First-principles data

Task: estimate the a collision-limit estimate on ωB97M-V//PBE0-D3(BJ) with Lindemann falloff result for the gas-phase reaction Ir(hfac)(CO)2 → Ir(CO)2 + hfac (hfac: hexafluoroacetylacetonate) (remark: not checked against measurements; spin-orbit coupling is treated only roughly).
Answer: log10 of an upper bound on the rate constant in s⁻¹ (300 °C, in 100 Pa of N2) -18.7

Task: estimate the LAK on r²SCAN geometries result for an O atom (bonded to 1 Ga and 3 Zn at 1.83 to 2.30 Å) in melt-quenched amorphous InGaZnO<sub>4</sub> (quench rate 3 K/ps) (defect-free, quenched sample 8) (remark: such values missed their lab check; a learned potential made the glass).
Answer: quadrupole coupling C_Q of ¹⁷O 2.91 MHz

Task: estimate the r²SCAN ΔSCF on r²SCAN+rVV10 geometries result for an F atom (bonded to C; one of 6 alike) of intact adsorbed hexafluorobutadiene on pristine NiSi(010) in the Pnma setting with b as the smallest lattice parameter (coverage 0.89 per nm²) (remark: not checked against measurements; the thin slab distorts; the surface is metastable, as it has a lower form; at best metastable, as a reacted form is lower).
Answer: core-level F 1s binding-energy shift (relative to F bonded to C in gaseous C4F6, 1.31 Å from its heavy neighbour, after adding the adsorbate-free surface's work function) -3.87 eV, initial-state part of the F 1s shift (relative to F bonded to C in gaseous C4F6, 1.31 Å from its heavy neighbour, after adding the adsorbate-free surface's work function) -1.35 eV and final-state (screening) part of the F 1s shift (relative to F bonded to C in gaseous C4F6, 1.31 Å from its heavy neighbour, after adding the adsorbate-free surface's work function) -2.52 eV

Task: estimate the scalar-relativistic PBE0 result for the lithium–strontium neutral-atom pair in isolation (lowest electronic state found, relative to the separate atoms) (remark: not checked against measurements).
Answer: interaction energy (0.1 Å apart) 7939.2 eV, interaction energy (0.125 Å apart) 5503.2 eV, interaction energy (0.15 Å apart) 3984.2 eV, interaction energy (0.2 Å apart) 2298.4 eV, interaction energy (0.25 Å apart) 1470.9 eV and interaction energy (0.3 Å apart) 1016.5 eV

Q: What does r2SCAN give for intact In–O bond near the amorphous HfO<sub>2</sub>/amorphous In<sub>2</sub>O<sub>3</sub> interface (1.1 Å into the amorphous In2O3 from interface 2, total charge 0, reaction: In-O + H2 → In-H + H-O) (remark: one path at one site in one model; an end point may not be fully relaxed; not checked against measurements)?
A: The energy of the initial state relative to the neutral site alone and H2 in the gas is 0.74 eV, the energy of the transition state relative to the neutral site alone and H2 in the gas is 1.01 eV and the energy of the final state relative to the neutral site alone and H2 in the gas is 0.34 eV.

Q: What does ωB97X-D3(BJ) give for the transition state of the gas-phase protolysis MoOCl4 + CH3CH(CH3)OH → MoO(CH3CH(CH3)O)Cl3 + HCl (singlet path)?
A: The Mo-Cl distance (breaking bond) is 2.80 Å, the Mo-Cl Mayer bond order (breaking bond) is 0.49, the H-O distance (breaking bond) is 1.25 Å, the H-O Mayer bond order (breaking bond) is 0.36, the Mo-O distance (forming bond) is 1.99 Å and the Mo-O Mayer bond order (forming bond) is 0.66.

Task: estimate the rev-vdW-DF2 result for OCHNCHO/Cu(111) (remark: this method missed its lab check).
Answer: formation energy (against H2O(g), CH4(g), NH3(g) and H2(g)) 3.13 eV

Task: estimate the r2SCAN result for Cu1 Ga1 Hf1 (P6<sub>3</sub>/mmc) (r2SCAN structure) (remark: the lattice has imaginary phonons at 295 K in one or more functionals).
Answer: ballistic conductance per area (across the (0001) plane) 0.723 ×10¹⁵ S/m², ballistic conductance per area (across the (10-10) plane) 0.647 ×10¹⁵ S/m², ballistic conductance per area (across the (11-20) plane) 0.669 ×10¹⁵ S/m² and ballistic conductance per area (across the (10-11) plane) 0.718 ×10¹⁵ S/m²

Task: estimate the r²SCAN on r²SCAN+rVV10 geometries result for the adsorbed product of the step O-H* + SiH3(NiPr2) → O-SiH3* + HNiPr2 on Ge(100)-2×1 surface saturated with H–Ge–Ge–OH dimers, all oriented the same way within a row (coverage 0.78 per nm²) (remark: the product may have lower forms).
Answer: shift of the vacuum level by the adsorbate (relative to the adsorbate-free surface) 0.09 eV

Task: estimate the HSE06 on r²SCAN geometries result for an interstitial Ru atom in sp²-bonded a-BN (charge +1, mean over cells) (remark: not checked against measurements; the glass is a bond-switching model; an electronic state is unsure; a saddle is unconfirmed).
Answer: barrier to migrate 10 Å from its lowest site 2.07 eV

Task: estimate the PBE0-D3(BJ)//ωB97X-D3(BJ) result for e + GeCl<sub>3</sub>(NH<sub>2</sub>) → Cl + GeCl<sub>2</sub>(NH<sub>2</sub>)+ + 2e (dissociative ionization, gas phase) (remark: not checked against measurements).
Answer: thermochemical threshold energy at 0 K 11.51 eV

Q: What does rev-vdW-DF2 give for SiF3 adsorbed on Mo(321) precovered with 16.2 Si per nm² (1.11 nm² cell)?
A: The shortest bond from adsorbate Si to surface Si is 2.36 Å and the F-Si bond length within the adsorbate is 1.60 Å.

Task: estimate the rev-vdW-DF2 result for CCO/Ru(10-11) (remark: this method missed its lab check).
Answer: formation energy (against CH4(g), H2O(g) and H2(g)) 2.05 eV

Q: What does transition-state theory on optB88-vdW//r²SCAN+rVV10 give for the reaction Ru(chd)(CO)3 → Ru(chd)(CO)2* + CO (Ru(chd)(CO)3 = tricarbonyl(1,3-cyclohexadiene)ruthenium) at a full inhibitor layer of (dimethylamino)trimethylsilane (bound by SiMe3(NMe2) + H* → SiC3H9* + C2H7N; 2.8 per nm²), less one molecule per cell, on amorphous SiO<sub>2</sub> with 4.1×10¹⁴ OH/cm² (1.45 nm² cell, gas at 10 Pa) (remark: not checked against measurements; a product has no bond to the surface, and might desorb; one patch of a glass that a learned potential made; the slab has a lower form; with estimated vibrations)?
A: The log10 of the reverse rate constant in s⁻¹ (250 °C) is 11.3, the Arrhenius activation energy of desorption of the gaseous product (250 °C) is 0.23 eV and the log10 of the rate constant of desorption of the gaseous product in s⁻¹ (250 °C) is 11.2.

Task: estimate the transition-state theory on r²SCAN+rVV10 result for the reaction GeH4(g) → GeH3* + H* (dissociative adsorption) at the two atoms of one dimer (bare Si and bare Si) on (2×1) structure of the clean Si<sub>0.75</sub>Ge<sub>0.25</sub>(001) surface (2.41 nm² cell) (remark: this method missed its lab check on barriers; one random arrangement of the alloy).
Answer: log10 of the rate of crossing the barrier in s⁻¹ (from the gas at 1 Torr, per free site, 400 °C) 3.0, log10 of the rate of crossing the barrier in s⁻¹ (from the gas at 1 Torr, per free site, 600 °C) 3.0, log10 of the rate of crossing the barrier in s⁻¹ (from the gas at 1 Torr, per free site, 800 °C) 3.1, log10 of the rate of crossing the barrier in s⁻¹ (from the gas at 1 Torr, per free site, 1000 °C) 3.1, log10 of the rate constant of crossing the barrier in s⁻¹ (from the adsorbed state, 400 °C) 8.9 and log10 of the rate constant of crossing the barrier in s⁻¹ (from the adsorbed state, 600 °C) 9.7

Task: estimate the r2SCAN result for m-phase Hf<sub>0.5</sub>Zr<sub>0.5</sub>O<sub>2</sub> (P21/c) containing lanthanum at 6.25% and phosphorus at 6.25% of all cations (stress-free, one quasi-random Hf14Zr14La2P2O64 cell).
Answer: mean static permittivity (at fixed strain) 22.1, lowest principal static permittivity (at fixed strain) 17.0, middle principal static permittivity (at fixed strain) 19.1 and highest principal static permittivity (at fixed strain) 30.3